{"formula": "Bi2FeO6", "sg": "P42/mnm", "xc": "r2SCAN+U", "E_form [eV per atom]": -1.21}
{"formula": "Ba24Bi15O60(PO4)", "sg": "R3m", "xc": "r²SCAN", "E_form [eV per atom]": -1.99}
{"formula": "ordered Mg0.75Zn0.25S", "sg": "Pmn21", "xc": "r²SCAN", "E_form [eV per atom]": -1.48}
{"formula": "KBaVO4", "sg": "Pnma", "xc": "r²SCAN", "ε_STH − ε_VBM [eV]": 1.37, "hole self-trapping energy [eV]": 0.54, "depth of the small hole polaron state localised on oxygen [eV]": 1.37}
{"formula": "Ag2HgSiSeS3", "sg": "Cm", "xc": "r2SCAN+rVV10", "mean atomic volume [Å^3/atom]": 22.6}
{"formula": "RaSc2O4", "sg": "Pnma", "xc": "r²SCAN", "remark": "no self-trapped carrier was found", "energy gain on self-trapping of an excess electron [eV]": 0.00}
{"formula": "Sr2AlO4", "sg": "I4/mmm", "case": "(001) surface plane", "xc": "r²SCAN", "remark": "on (001), next to O", "E_ads(dissociated H2, adjacent fragments, r2SCAN) [eV]": -4.91}
{"formula": "γ-Li3PS4", "case": "(010) surface plane", "xc": "r2SCAN+rVV10", "γ_surf [J m-2]": 0.36}
{"formula": "Sc2CuGe", "sg": "P21/m", "xc": "r²SCAN", "magnetic moment [μ_B/atom]": 0.20}
{"formula": "ZrSi2-type TiGe2", "case": "(021) surface plane", "xc": "r²SCAN", "γ_surf [J m-2]": 1.06}
{"formula": "Zr35Ti36OsAl36", "sg": "R-3m", "case": "without spin polarization", "xc": "r²SCAN", "mean atomic volume [Å^3/atom]": 18.4}
{"formula": "Tl2Te3O7", "sg": "P-1", "xc": "r²SCAN", "bulk elastic modulus [GPa]": 24}